[r2SCAN] Rh2Au2Zn3 in R-3m: mean Bader basin volume (Rh) = 17.0 Å³, mean Bader basin volume (Au) = 20.5 Å³, mean Bader basin volume (Zn) = 10.5 Å³
[r2SCAN] Ba2ZnAl2 in #71: mean Bader basin volume (Ba) = 33.1 Å³, mean Bader basin volume (Zn) = 33.8 Å³, mean Bader basin volume (Al) = 30.9 Å³
[r2SCAN] cubic K2SiH6 in Fm-3m: mean Bader basin volume (K) = 19.9 Å³, mean Bader basin volume (Si) = 4.4 Å³, mean Bader basin volume (H) = 12.0 Å³
[r2SCAN+U] La5V2O12 in #5: mean Bader basin volume (La) = 18.9 Å³, mean Bader basin volume (V) = 6.9 Å³, mean Bader basin volume (O) = 14.8 Å³
[r2SCAN] CaTiO3 in Cmcm: mean Bader basin volume (Ca) = 11.5 Å³, mean Bader basin volume (Ti) = 6.6 Å³, mean Bader basin volume (O) = 12.6 Å³
[r2SCAN] Zr3CoZn in #12: mean Bader basin volume (Zr) = 17.9 Å³, mean Bader basin volume (Co) = 19.6 Å³, mean Bader basin volume (Zn) = 22.2 Å³
[r2SCAN] MnTi2S4 in R3m: mean Bader basin volume (Mn) = 13.6 Å³, mean Bader basin volume (Ti) = 9.7 Å³, mean Bader basin volume (S) = 25.3 Å³
[r2SCAN] Rb3HfF7 in Cm: mean Bader basin volume (Rb) = 26.3 Å³, mean Bader basin volume (Hf) = 9.7 Å³, mean Bader basin volume (F) = 16.4 Å³
[r2SCAN+rVV10] C8H20Ga2O2 in #2: mean Bader basin volume (Ga) = 12.1 Å³, mean Bader basin volume (H) = 7.3 Å³, mean Bader basin volume (C) = 11.7 Å³, mean Bader basin volume (O) = 12.8 Å³
[r2SCAN] ScHf4N5 in #87: mean Bader basin volume (Sc) = 8.8 Å³, mean Bader basin volume (Hf) = 11.1 Å³, mean Bader basin volume (N) = 12.4 Å³
[r2SCAN] Ra3ZnNb2O9 in #164: mean Bader basin volume (Ra) = 23.8 Å³, mean Bader basin volume (Zn) = 9.3 Å³, mean Bader basin volume (Nb) = 9.1 Å³, mean Bader basin volume (O) = 12.9 Å³
[r2SCAN] WFe14Si in Cmmm: mean Bader basin volume (W) = 14.9 Å³, mean Bader basin volume (Fe) = 11.5 Å³, mean Bader basin volume (Si) = 13.8 Å³
[r2SCAN] NdNiSn in Pnma: mean Bader basin volume (Nd) = 20.7 Å³, mean Bader basin volume (Ni) = 18.4 Å³, mean Bader basin volume (Sn) = 26.0 Å³
[r2SCAN] MgRh6Zn5 in #71: mean Bader basin volume (Mg) = 4.9 Å³, mean Bader basin volume (Rh) = 17.3 Å³, mean Bader basin volume (Zn) = 10.7 Å³
[r2SCAN] Li8TaNb7O24 in #146: mean Bader basin volume (Li) = 3.0 Å³, mean Bader basin volume (Ta) = 9.1 Å³, mean Bader basin volume (Nb) = 9.1 Å³, mean Bader basin volume (O) = 13.6 Å³
[r2SCAN+rVV10] Y2GeSe in #141: mean Bader basin volume (Y) = 16.0 Å³, mean Bader basin volume (Ge) = 34.7 Å³, mean Bader basin volume (Se) = 31.8 Å³
[r2SCAN+U+rVV10] Cs4VCl6 in #128: mean Bader basin volume (Cs) = 37.9 Å³, mean Bader basin volume (V) = 11.9 Å³, mean Bader basin volume (Cl) = 34.1 Å³
[r2SCAN] Sc2Ni2Zn3 in #12: mean Bader basin volume (Sc) = 11.4 Å³, mean Bader basin volume (Ni) = 17.1 Å³, mean Bader basin volume (Zn) = 16.2 Å³
[r2SCAN] SrCaAu2In4 in #38: mean Bader basin volume (Sr) = 19.2 Å³, mean Bader basin volume (Ca) = 15.2 Å³, mean Bader basin volume (Au) = 28.9 Å³, mean Bader basin volume (In) = 26.0 Å³
[r2SCAN+rVV10] C8H10N2O3 in #9: mean Bader basin volume (C) = 9.4 Å³, mean Bader basin volume (H) = 6.2 Å³, mean Bader basin volume (O) = 14.7 Å³, mean Bader basin volume (N) = 13.2 Å³
[r2SCAN] Y2Mg3Ag2 in #12: mean Bader basin volume (Y) = 19.3 Å³, mean Bader basin volume (Mg) = 16.8 Å³, mean Bader basin volume (Ag) = 39.1 Å³
[r2SCAN] Y5Sn2Ge2 in #64: mean Bader basin volume (Y) = 17.5 Å³, mean Bader basin volume (Sn) = 42.9 Å³, mean Bader basin volume (Ge) = 33.2 Å³
[r2SCAN+rVV10] KBeGaBr4 in #11: mean Bader basin volume (K) = 21.0 Å³, mean Bader basin volume (Be) = 2.1 Å³, mean Bader basin volume (Ga) = 26.3 Å³, mean Bader basin volume (Br) = 37.8 Å³
[r2SCAN] CrRh8 in I4/mmm: mean Bader basin volume (Cr) = 9.4 Å³, mean Bader basin volume (Rh) = 14.2 Å³